Computed values

Formula, System, Method, Remark, Result
reaction HN(CH3)2* → N(CH3)2* + H* on Al-terminated γ-TiAl(110) precovered with 8.8 C per nm², periodic surface cell of 1.37 square nanometres, r2SCAN+rVV10//rev-vdW-DF2, the same calculation in rev-vdW-DF2 missed its lab check on clean surfaces' barriers; the surface itself rearranges; the layer rearranges into a lower form than its reference; the layer has a lower arrangement that the search missed; counts from the reactant's rearranged layer; may include a further rebuilding of the surface; the layer is metastable; the slab's lower magnetic state isn't used, transition-state energy relative to the adsorbed reactant 0.46 eV
amorphous Ga-Zn oxide (Ga:Zn = 5:1), "Ga atom (bonded to 4 O; 3.88 Å from the defect) at an O vacancy with one H 4.0 Å away (charge +1; as H on metal; the missing O was bonded to 3 Ga; the metals nearest to the vacant site are Ga at 1.7 Å, Ga at 2.1 Å, Ga at 2.4 Å, Ga at 3.0 Å and Ga at 3.4 Å)", LAK on r2SCAN geometries, such values missed their lab check; a learned potential made the glass; includes a lasting rearrangement of the glass, NQCC C_Q for Ga-71 -6.1 MHz
clean Rh(111) surface after uptake of 8.0 F atoms/nm², in-plane supercell area: 0.75 nm2, r2SCAN+rVV10, r2SCAN+rVV10's magnetism here may be an artefact; this method missed its lab check on level shifts, vacuum level relative to the Fermi level 7.23 eV; change in work function from the unmodified surface 1.99 eV
"Pr-doped m-Hf0.5Zr0.5O2 (P21/c), 6.25 cat% Pr, with 1.56% compensating O vacancies", "unstressed, disorder represented by a single Hf15Zr15Pr2O63 quasirandom cell", HSE06 hybrid DFT, not checked against measurements, mean optical dielectric constant 4.34
tetragonal P42/nmc HfO2 with Eu substituting 18.8% of the cation sites and charge-compensating vacancies on 4.69% of the O sites, "unstressed, disorder represented by a single Hf26Eu6O61 quasirandom cell", DFT (PBEsol), "not checked against measurements; the tetragonal cell is distorted, and is tetragonal only on average; nearer to cubic than to tetragonal", short lattice constant of the pseudocubic cell 5.128 Å; intermediate axis length of the pseudocubic unit cell 5.134 Å; long-axis lattice parameter of the pseudocubic cell 5.150 Å
bare (111)-oriented silver surface, "ordered monolayer of the thiol C11H22S (R-SH → RS* + ½ H2, R = undec-10-enyl), 5.56 molecules per square nanometre, with 2 in the computational cell", r2SCAN+rVV10 on rev-vdW-DF2 geometries, this kind of calculation missed its lab check; without the metal adatoms that real thiolates bind; such changes were mostly too negative, work-function modification Δϕ due to the coating -0.20 eV
clean Si(100) p(2×2) with buckled dimers, "reaction AlMe2Cl → AlMeCl* + Me* (dissociative adsorption), computational cell spanning 1.18 nm^2", r2SCAN+rVV10, "its k-points omit Γ, so the gap may be too wide", slab HOMO energy vs. vacuum before reaction -5.35 eV; position of the initial slab's lowest empty electronic state relative to E_vac -4.90 eV
the reaction HCOOH* → CHOH* + O* on Ir(211) precovered with 1.6 (Cp) per nm², 1.82 nm² cell, r2SCAN+rVV10//rev-vdW-DF2, the same calculation in rev-vdW-DF2 missed its lab check on clean surfaces' barriers; any barrier to entering the layer is left out, TS energy vs. gas-phase reactant -0.59 eV
As-site-doped InAs (F-43m) with 2.8×10²⁰ P atoms per cm³ (1.56% of that sublattice), "periodically arranged neutral impurities, cell dimensions from r2SCAN+rVV10 for the undoped crystal, no spin-orbit interaction", TASK on r2SCAN geometries, not checked against measurements, "valence-band shift ΔE_v relative to the undoped crystal, aligned at the host cores -0.006 eV; spectral weight P_Km(k) of the valence band edge state 100 %; atom-projected weight of P at the valence band edge E_V 0.9 %; energy shift of the bottom of the conduction band on doping, with the cores of the host atoms lined up 0.001 eV; spectral weight retained by the conduction band edge 100 %; P contribution to the conduction band minimum 0.8 %"
the first transition state in the aqueous cleavage of the Si-Si bond of SiF3-SiH(SiH3)2 (a cluster model of silicon) by water, "3 further explicit waters, in pure water, associative path; at this point: Si-O forms", B3LYP-D4/C-PCM, -, distance between the central Si and the leaving Si 2.329 Å; abs(ν_imag) 133 cm⁻¹; length of the partially formed Si-O bond 2.259 Å; angle between the forming bond and the leaving-group bond 87 °
fluorinated (110) surface of rutile SnO2 with 4.7 terminal and 4.7 bridging F atoms per nm², "Mo atom (in Cl2MoO2; bonded to 2 O and 2 Cl, and to 2 F of the surface) of reacted MoO2Cl2 (turned into Cl2FMoO2 (with F from the slab, on F and Sn)), adsorbate coverage of 0.78 per nm²", PBEsol ΔSCF on r2SCAN+rVV10 geometries, not checked against measurements; other products may be lower; less sure for a transition metal in a compound, Mo 3d5/2 binding energy shift with respect to Mo bound to 2 O and 2 Cl atoms in gaseous MoO2Cl2 -0.29 eV
Sb-site-doped AlSb (F-43m) with 5.4×10²⁰ C atoms per cm³ (3.12% of that sublattice), "periodically arranged neutral impurities, cell dimensions from r2SCAN+rVV10 for the undoped crystal, no spin-orbit interaction", TASK on r2SCAN geometries, not checked against measurements, conduction valley offset ΔE_L from the band edge (undoped host) 0.373 eV; dopant-induced change in the L-valley offset from the conduction band edge -0.039 eV; E_c(Γ) − E_CBM in the undoped host 0.956 eV; conduction valley shift (E_Γ − E_c)_doped − (E_Γ − E_c)_undoped -0.098 eV